First-principles data

CuMgNi₂ (I4/mmm, No. 139) | r2SCAN | average Bader charge of Mg 1.58 e | average Bader charge of Ni -0.59 e | average Bader charge of Cu -0.40 e
Cu₂Sr₅Zn₅ (C2/m, No. 12) | r2SCAN | average Bader charge of Sr 1.28 e | average Bader charge of Cu -0.87 e | average Bader charge of Zn -0.93 e
Br₆Cs₂RbTl (P2₁/c, No. 14) | r2SCAN+rVV10 | average Bader charge of Cs 0.86 e | average Bader charge of Rb 0.83 e | average Bader charge of Tl 1.19 e | average Bader charge of Br -0.62 e
GaRhSc₂ (P4/mmm, No. 123) | r2SCAN | average Bader charge of Sc 1.51 e | average Bader charge of Rh -1.77 e | average Bader charge of Ga -1.26 e
Ge₃La₂Rh₄Sb (P4̄m2, No. 115) | r2SCAN | average Bader charge of La 1.60 e | average Bader charge of Rh -0.82 e | average Bader charge of Ge -0.02 e | average Bader charge of Sb 0.14 e
CdCl₈Cs₆ (Fm3̄m, No. 225) | r2SCAN+rVV10 | average Bader charge of Cs 0.86 e | average Bader charge of Cd 1.23 e | average Bader charge of Cl -0.80 e
C₁₄H₁₅N₃OS₂ (P1̄, No. 2) | r2SCAN+rVV10 | average Bader charge of C 0.28 e | average Bader charge of H 0.07 e | average Bader charge of O -1.23 e | average Bader charge of N -1.28 e | average Bader charge of S 0.07 e
BiRh₂Y₆ (Immm, No. 71) | r2SCAN | average Bader charge of Y 1.17 e | average Bader charge of Rh -2.53 e | average Bader charge of Bi -1.99 e